Simulation summary

With DFT-PBEsol, we obtain for a (001) slab of BNi (Cmcm, No. 63) (8.9 Å thick film) a work function φ of 5.30 eV.